{"formula": "PbMgS2 (010) surface", "sg": "Pmmn, no. 59", "case": "t_film = 8.5 Å", "xc": "PET-OMAD-S (machine-learned potential)", "surface energy [J/m²]": 0.27}
{"formula": "CuCo2 (10-10) surface", "sg": "P-3m1, no. 164", "case": "t_film = 10.7 Å", "xc": "MEAM (force field)", "surface energy [J/m²]": 1.85}
{"formula": "Sn3SeTe2 (10-10) surface", "sg": "P-3m1, no. 164", "case": "t_film = 15.1 Å", "xc": "SevenNet-0 (machine-learned potential)", "surface energy [J/m²]": 0.19}
{"formula": "face-centered cubic metallic rhodium (110) surface", "case": "t_film = 5.3 Å", "xc": "PBEsol", "surface energy [J/m²]": 2.96}
{"formula": "Au", "sg": "Fm-3m", "case": "(111) surface, 11.8 Å film", "experiment": "Au (Fm-3m): mean surface energy 1.35 J/m² (solid-vapor interface)", "xc": "PBE", "remark": "doubtful: it includes the strain energy of another functional's geometry", "surface energy [J/m²]": 0.90}
{"formula": "MgSi (010) surface", "sg": "P-1, no. 2", "case": "t_film = 5.8 Å", "xc": "r²SCAN", "surface energy [J/m²]": 0.76}
{"formula": "RuCuAl2", "sg": "P4/mmm", "case": "(110) surface, 6.4 Å film", "xc": "PBEsol", "surface energy [J/m²]": 1.86}
{"formula": "AlIn4N2Sb3 (11-20) surface", "sg": "R3m, no. 160", "case": "t_film = 6.2 Å", "xc": "r2SCAN+D3(BJ)-ATM", "remark": "doubtful: it includes the strain energy of another functional's geometry", "surface energy [J/m²]": 0.44}
{"formula": "Ti2N2O (010) surface", "sg": "Cmc21, no. 36", "case": "t_film = 12.1 Å", "xc": "PBE", "surface energy [J/m²]": 1.31}
{"formula": "rock-salt InP", "sg": "Fm-3m", "case": "(001) surface, 10.9 Å film", "experiment": "InP (F-43m): surface energy 0.86 J/m² ((110) face, fracture surface energy)", "xc": "r²SCAN", "surface energy [J/m²]": 0.42}
{"formula": "ordered PbS0.6Se0.2Te0.2 (11-20) surface", "sg": "R3m, no. 160", "case": "t_film = 6.4 Å", "xc": "PBE", "remark": "doubtful: it includes the strain energy of another functional's geometry", "surface energy [J/m²]": 0.42}
{"formula": "β-platinum diiodide (110) surface", "case": "t_film = 10.3 Å", "xc": "PBEsol", "surface energy [J/m²]": 0.24}
{"formula": "elemental iron (001) surface", "sg": "Fm-3m, no. 225", "case": "t_film = 7.3 Å", "experiment": "Fe (δ, Im-3m): mean surface energy 1.91 J/m² (at melting point, in argon, zero creep)", "xc": "PBEsol", "remark": "doubtful", "surface energy [J/m²]": 3.19}
{"formula": "TiGeO4", "sg": "P21/c", "case": "(001) surface, 7.4 Å film", "xc": "optB88-vdW", "remark": "doubtful: it includes the strain energy of another functional's geometry", "surface energy [J/m²]": 1.44}
{"formula": "FeSi-type ruthenium monosilicide (001) surface", "case": "t_film = 9.3 Å", "xc": "PET-OMat-S (machine-learned potential)", "surface energy [J/m²]": 2.10}
{"formula": "InGaAlN3", "sg": "P21", "case": "(100) surface, 14.7 Å film", "xc": "PBEsol", "surface energy [J/m²]": 1.72}
{"formula": "Ga5AlN6 (10-10) surface", "sg": "P31m, no. 157", "case": "t_film = 14.4 Å", "xc": "PBE", "surface energy [J/m²]": 1.65}
{"formula": "yttrium monoaluminate (11-20) surface", "sg": "R-3c, no. 167", "case": "t_film = 5.3 Å", "xc": "r²SCAN", "surface energy [J/m²]": 1.41}
{"formula": "chromium(III) tantalate (010) surface", "sg": "Cmmm, no. 65", "case": "t_film = 9.8 Å", "xc": "PET-OMat-S (machine-learned potential)", "surface energy [J/m²]": 0.62}
{"formula": "InPb4Te5", "sg": "I4/mmm", "case": "(110) surface, 12.8 Å film", "xc": "PET-OMat-S (machine-learned potential)", "surface energy [J/m²]": 0.12}
{"formula": "CdPbS2 (10-10) surface", "sg": "R-3m, no. 166", "case": "t_film = 6.9 Å", "xc": "PBEsol", "surface energy [J/m²]": 0.52}
{"formula": "ordered CdS0.5Se0.5 (11-20) surface", "sg": "R-3m, no. 166", "case": "t_film = 7.9 Å", "xc": "SevenNet-l3i5 (machine-learned potential)", "surface energy [J/m²]": 0.40}
{"formula": "LiInTe2", "sg": "P3m1", "case": "(11-20) surface, 9.2 Å film", "xc": "PBE+D3(BJ)", "remark": "doubtful: it includes the strain energy of another functional's geometry", "surface energy [J/m²]": 0.36}
{"formula": "rock-salt titanium mononitride (001) surface", "case": "t_film = 10.5 Å", "xc": "PET-OMat-S (machine-learned potential)", "surface energy [J/m²]": 1.13}
{"formula": "hcp Ni", "sg": "P63/mmc", "case": "(0001) surface, 8.2 Å film", "experiment": "Ni (Fm-3m): mean surface energy 2.28 J/m²", "xc": "PET-OMat-S (machine-learned potential)", "surface energy [J/m²]": 1.96}
{"formula": "ordered In0.6Ga0.4P0.6As0.4 (11-20) surface", "sg": "R3m, no. 160", "case": "t_film = 6.1 Å", "xc": "PBE+D3", "remark": "doubtful: it includes the strain energy of another functional's geometry", "surface energy [J/m²]": 0.74}
{"formula": "damiaoite (In2Pt)", "case": "(111) facet, t_film = 3.7 Å", "xc": "PBEsol", "surface energy [J/m²]": 0.92}
{"formula": "fluorite-type CuAl2 (110) surface", "sg": "Fm-3m, no. 225", "case": "t_film = 16.4 Å", "xc": "EAM (force field)", "surface energy [J/m²]": 1.04}
{"formula": "GaNi2Sb (100) surface", "sg": "Pmn21, no. 31", "case": "t_film = 5.5 Å", "xc": "PET-OMat-S (machine-learned potential)", "surface energy [J/m²]": 1.11}
{"formula": "ordered W0.5Mo0.5 (100) surface", "sg": "Cmmm, no. 65", "case": "t_film = 4.7 Å", "xc": "PBE", "remark": "doubtful: it includes the strain energy of another functional's geometry", "surface energy [J/m²]": 3.99}
{"formula": "gamma-molybdenum monocarbide (11-20) surface", "sg": "P-6m2, no. 187", "case": "t_film = 5.8 Å", "xc": "PBE", "surface energy [J/m²]": 3.32}
{"formula": "NbVC2 (10-10) surface", "sg": "R-3m, no. 166", "case": "t_film = 4.4 Å", "xc": "PBEsol", "remark": "doubtful: it includes the strain energy of another functional's geometry", "surface energy [J/m²]": 3.84}